DFT results

SrRuNO2 [P4/mmm] by PET-OMat-S (machine-learned potential) => bulk modulus B 168 GPa